First-principles data

a reaction intermediate of ZrF4 + Al(C2H5)3 → Zr(C2H5)F3 + Al(C2H5)2F (ligand exchange, gas phase) (in the singlet state, with the new bonds and those yet to be cleaved) was studied in ωB97M-V//ωB97X-D3(BJ) (remark: not checked against measurements), where its ΔH_298 with respect to the isolated reactants equals -99.3 kJ mol⁻¹.